{"formula": "bare Ge(001)-(2×1) surface, biaxial strain −3.0%", "case": "reaction SiH3CH3(g) → SiH2CH3* + H* (dissociative adsorption) at the two atoms of one dimer (bare Ge and bare Ge), lateral cell area of 2.41 nm²", "xc": "r²SCAN+rVV10", "d(Si–Ge) at the TS (bond formed) [Å]": 2.72, "d(H–Ge) at the TS (bond formed) [Å]": 1.64, "d(Si–H) at the TS (bond cleaved) [Å]": 1.84, "lower bound on ν_imag at the transition state [1/cm]": 301}
{"formula": "clean 2×1 surface of pseudomorphic Ge0.875Sn0.125(001) with the Ge in-plane lattice parameter (in-plane strain −1.9%)", "case": "reaction SiH4(g) → SiH3* + H* (dissociative adsorption) at the two atoms of one dimer (bare Ge and bare Ge), lateral cell area of 2.56 nm²", "xc": "r²SCAN+rVV10", "remark": "one random arrangement of the alloy", "d(Si–Ge) at the TS (bond formed) [Å]": 2.73, "d(H–Ge) at the TS (bond formed) [Å]": 1.65, "d(Si–H) at the TS (bond cleaved) [Å]": 1.80, "lower bound on ν_imag at the transition state [1/cm]": 320}
{"formula": "clean 2-layer Ge/Si(001)-2×1", "case": "reaction SiHCl3(g) → SiHCl2* + Cl* (dissociative adsorption; the two halves go to the two atoms of one dimer) at whichever two nearby dimer atoms give the lowest path (bare Ge and bare Ge), lateral cell area of 2.36 nm²", "xc": "r²SCAN+rVV10", "d(Si–Ge) at the TS (bond formed) [Å]": 2.68, "d(Cl–Ge) at the TS (bond formed) [Å]": 2.54, "d(Si–Cl) at the TS (bond cleaved) [Å]": 2.20, "lower bound on ν_imag at the transition state [1/cm]": 33}
{"formula": "H/Ge(001)-(2×1), H-covered everywhere but the reaction site", "case": "reaction Si2H6(g) → SiH3* + SiH3* (dissociative adsorption; SiH3 goes to the Ge atom and SiH3 to the Sn atom) at the two atoms of one dimer (bare Ge and bare Sn), lateral cell area of 2.56 nm²", "xc": "r²SCAN+rVV10", "d(Si–Ge) at the TS (bond formed) [Å]": 2.86, "d(Si–Sn) at the TS (bond formed) [Å]": 3.61, "d(Si–Si) at the TS (bond cleaved) [Å]": 2.46, "lower bound on ν_imag at the transition state [1/cm]": 106}